First-principles data

| Compound | Case | Functional | Remark | Initial-state O 1s binding energy relative to the average for oxygen in the defect-free film [eV] | Initial-state O 1s core-level binding energy shift relative to the same atom in the defect-free structure [eV] |
|---|---|---|---|---|---|
| amorphous ternary oxide containing gallium and zinc in a mole ratio of 2 to 1 | O atom (bonded to 2 Ga and 1 Zn; 3.13 Å from the defect) at an O vacancy (charge 0; the missing O was bonded to 2 Ga and 1 Zn; nearest metals Ga at 1.7 Å, Zn at 1.7 Å, Ga at 2.4 Å, Ga at 3.2 Å and Ga at 3.5 Å) | r2SCAN | not checked against measurements; a learned potential made the glass; with the core hole its sign may differ | -0.10 | -0.23 |
| In-Ga-Zn oxide (amorphous, 1:3:2 metal atomic ratio) | O atom (bonded to 2 In and 2 Zn; 3.42 Å from the defect) at interstitial H (charge -1; as H on metal; nearest metals In at 1.8 Å, In at 2.3 Å, Ga at 2.4 Å, Ga at 2.7 Å and Ga at 3.1 Å) | r2SCAN | not checked against measurements; a learned potential made the glass; usually not the lowest form at this charge; includes a lasting rearrangement of the glass; without the cell's charged background, about 0.2 eV higher per unit of positive charge; with the core hole its sign may differ | 0.03 | -0.13 |
| low-density a-InGaZnO₄ (ρ = 4.75 g/cm³) | O atom (bonded to 1 In and 3 Zn; 2.73 Å from the defect) at two interstitial H from a split H2 (charge 0; as one H on metal and a hydroxyl; the metals nearest to either H are Zn at 1.9 Å, In at 1.9 Å, Ga at 2.4 Å, In at 2.5 Å and Zn at 3.2 Å) | r2SCAN | not checked against measurements; a learned potential made the glass; with the core hole its sign may differ | 0.20 | -0.27 |
| In-Ga-Zn oxide (amorphous, 3:2:1 metal atomic ratio) | O atom (bonded to 3 In and 1 Zn; 2.85 Å from the defect) at an O vacancy holding one H (charge +1; as H on metal; the missing O was bonded to 2 In, 1 Ga and 1 Zn; nearest metals In at 2.0 Å, In at 2.1 Å, Ga at 2.7 Å, Zn at 2.9 Å and Zn at 3.0 Å) | r2SCAN | not checked against measurements; a learned potential made the glass; without the cell's charged background, about 0.2 eV higher per unit of positive charge; with the core hole its sign may differ | -0.54 | -0.09 |
| In-Ga-Zn oxide (amorphous, 2:3:1 metal atomic ratio) | O atom (bonded to 1 In, 2 Ga and 1 Zn; 3.98 Å from the defect) at an O vacancy (charge +2; the missing O was bonded to 4 In; nearest metals In at 2.0 Å, In at 2.3 Å, In at 2.3 Å, In at 2.4 Å and Ga at 3.8 Å) | r2SCAN | not checked against measurements; a learned potential made the glass; includes a lasting rearrangement of the glass; without the cell's charged background, about 0.2 eV higher per unit of positive charge; with the core hole its sign may differ | 1.19 | 0.18 |
| amorphous ternary oxide containing indium and gallium in a mole ratio of 1 to 5 | O atom (bonded to 3 Ga; 3.66 Å from the defect) at interstitial H (charge -1; as a hydroxyl; nearest metals Ga at 2.4 Å, Ga at 2.5 Å, In at 2.6 Å, Ga at 3.0 Å and Ga at 3.1 Å) | r2SCAN | not checked against measurements; a learned potential made the glass; metals trap two of the electrons, and in HSE06 such forms are almost never as stable as charge +1; without the cell's charged background, about 0.2 eV higher per unit of positive charge; with the core hole its sign may differ | 0.80 | -0.02 |
| amorphous ternary oxide containing gallium and zinc in a mole ratio of 5 to 1 | O atom (bonded to 3 Ga; 1.56 Å from the defect) at an O vacancy holding two H (charge +2; as one H on metal and a hydroxyl; the missing O was bonded to 3 Ga; nearest metals Ga at 1.8 Å, Ga at 1.8 Å, Ga at 2.5 Å, Ga at 3.3 Å and Ga at 3.4 Å) | r2SCAN | not checked against measurements; a learned potential made the glass; without the cell's charged background, about 0.2 eV higher per unit of positive charge; with the core hole its sign may differ | 0.52 | 0.61 |
| amorphous ternary oxide containing indium and zinc in a mole ratio of 2 to 1 | O atom (bonded to 3 In and 1 Zn; 2.62 Å from the defect) at interstitial H (charge -1; as a hydroxyl; nearest metals Zn at 2.3 Å, Zn at 2.4 Å, Zn at 2.7 Å, In at 2.7 Å and In at 3.0 Å) | r2SCAN | not checked against measurements; a learned potential made the glass; it may ionize in a larger cell; metals trap two of the electrons, and in HSE06 such forms are almost never as stable as charge +1; without the cell's charged background, about 0.2 eV higher per unit of positive charge; with the core hole its sign may differ | 0.24 | 0.03 |
| amorphous form of Ga₂O₃ | O atom (bonded to 4 Ga; to 3 Ga without the defect; 2.51 Å from the defect) at interstitial H (charge -1; as H on metal; nearest metals Ga at 1.6 Å, Ga at 1.8 Å, Ga at 3.3 Å, Ga at 3.3 Å and Ga at 3.4 Å) | r2SCAN | not checked against measurements; a learned potential made the glass; usually not the lowest form at this charge; without the cell's charged background, about 0.2 eV higher per unit of positive charge; with the core hole its sign may differ | 0.21 | 0.20 |
| amorphous ternary oxide containing gallium and zinc in a mole ratio of 1 to 5 | O atom (bonded to 4 Zn; 2.56 Å from the defect) at an O vacancy holding two H (charge 0; as two H on metals; the missing O was bonded to 1 Ga and 3 Zn; nearest metals Ga at 1.6 Å, Zn at 2.1 Å, Zn at 2.2 Å, Zn at 3.0 Å and Zn at 3.5 Å) | r2SCAN | not checked against measurements; a learned potential made the glass; includes a lasting rearrangement of the glass; with the core hole its sign may differ | -0.20 | -0.31 |
| amorphous ternary oxide containing indium and zinc in a mole ratio of 5 to 1 | O atom (of a hydroxyl; neighbours Zn at 2.01 Å (which has 4 O), In at 2.17 Å (5 O); H at 0.968 Å; 0.97 Å from the defect) at interstitial H (charge +1; as a hydroxyl; nearest metals Zn at 2.4 Å, In at 2.7 Å, In at 2.8 Å, In at 3.0 Å and In at 3.5 Å) | r2SCAN | not checked against measurements; a learned potential made the glass; without the cell's charged background, about 0.2 eV higher per unit of positive charge; with the core hole its sign may differ | 0.38 | 1.06 |
| amorphous ternary oxide containing indium and zinc in a mole ratio of 1 to 3 | O atom (of a hydroxyl; neighbours Zn at 2.07 Å (which has 4 O), In at 2.22 Å (6 O), In at 2.35 Å (6 O); H at 0.974 Å; 0.97 Å from the defect) at interstitial H (charge +1; as a hydroxyl; nearest metals Zn at 2.4 Å, In at 2.5 Å, Zn at 2.5 Å, In at 2.6 Å and Zn at 3.0 Å) | r2SCAN | not checked against measurements; a learned potential made the glass; without the cell's charged background, about 0.2 eV higher per unit of positive charge; with the core hole its sign may differ | 1.36 | 1.64 |